wurtzite GaN, substitutional F on the N site paired with substitutional In on the Ga site, charge +1, spin 1/2, about Cs symmetry, nucleus: N with 3 Ga at 1.92 to 1.93 Å and 1 In at 2.12 Å, 2.12 Å from the atom with the most spin, mean of 2 alike by HSE06 hybrid DFT (remark: this charge is never the stable one) => net p spin on the atom (in its PAW sphere) 0.038 electrons
cubic O3Y2, substitutional Zn on the Y site, charge +1, spin 1, on the Y site with 6 O at a mean 2.28 Å, about C2 symmetry, nucleus: O with 1 Zn at 2.17 Å and 3 Y at 2.32 to 2.38 Å, 2.94 Å from the atom with the most spin, mean of 2 alike by HSE06 hybrid DFT (remark: a lower, rearranged state exists) => net p spin on the atom (in its PAW sphere) 0.069 electrons
α-Al2O3, substitutional C on the Al site paired with substitutional Mg on the Al site, charge +2, spin 1, about C1 symmetry, nucleus: O with 4 Al at 1.88 to 2.05 Å, 4.47 Å from the atom with the most spin by HSE06 hybrid DFT => net p spin on the atom (in its PAW sphere) 0.163 electrons
HfO2 (Pca21, #29), substitutional Y on the Hf site paired with the O vacancy, charge +2, spin 1/2, on the O site with 3 Hf at a mean 2.10 Å, about C1 symmetry, nucleus: O with 2 Hf at 2.11 to 2.13 Å, 1 O at 2.30 Å and 1 Y at 2.34 Å, with the most spin by HSE06 hybrid DFT (remark: the electron may be partly the host's own) => net p spin on the atom (in its PAW sphere) 0.489 electrons
β-Ga2O3, substitutional Fe on the Ga site paired with substitutional Hf on the Ga site, charge +1, spin 5/2, on the Ga site with 6 O at a mean 2.00 Å and the Ga site with 6 O at a mean 2.00 Å, about C1 symmetry, nucleus: O with 3 Ga at 1.87 to 2.10 Å and 1 Fe at 2.05 Å, 2.05 Å from the atom with the most spin by HSE06 hybrid DFT => net p spin on the atom (in its PAW sphere) 0.070 electrons
wurtzite AlN, substitutional Sc on the Al site paired with the N vacancy, charge +2, spin 1/2, about Cs symmetry, nucleus: N with 4 Al at 1.84 to 1.92 Å, 3.65 Å from the atom with the most spin, mean of 2 alike by HSE06 hybrid DFT => net p spin on the atom (in its PAW sphere) 0.026 electrons
monoclinic O2Zr, substitutional Si on the Zr site paired with the O vacancy, charge +1, spin 1/2, on the O site with 3 Zr at a mean 2.09 Å, about C1 symmetry, nucleus: O with 4 Zr at 2.12 to 2.34 Å, 2.12 Å from the atom with the most spin by HSE06 hybrid DFT (remark: this charge is never the stable one) => net p spin on the atom (in its PAW sphere) 0.006 electrons